Simulation summary

1. clean aluminum (111) surface, ordered monolayer of the phosphonic acid C10H6F17O3P (R-PO(OH)2 → RPO3* + H2, R = 1H,1H,2H,2H-perfluorodecyl): r²SCAN+rVV10 on rev-vdW-DF2 geometries (remark: not checked against measurements; a thicker slab binds a little more weakly; a small difference, which magnifies errors) reaction energy ΔE_r per molecule inserted into the monolayer (from 2.42 to 2.90 molecules/nm², negative if downhill) -4.5 eV, reaction energy ΔE_r per molecule inserted into the monolayer (from 2.90 to 3.63 molecules/nm², negative if downhill) -4.3 eV
2. bare rutile TiO2(110), ordered monolayer of the amine C12H27N (R-NH2 → RNH2*, R = dodecyl): BEEF-vdW on rev-vdW-DF2 geometries (remark: not checked against measurements; sensitive to the slab's thickness; a small difference, which magnifies errors; at one density or more, not every molecule is bonded to the surface) reaction energy ΔE_r per molecule inserted into the monolayer (from 3.49 to 5.23 molecules/nm², negative if downhill) -1.7 eV